compound; space group; case; method; calculated minimum vertical band gap [eV]
ordered Hf0.25Zr0.75O2; P-4m2; (001) in-plane biaxial strain of +1.5%, no out-of-plane cell relaxation; r2SCAN; 4.526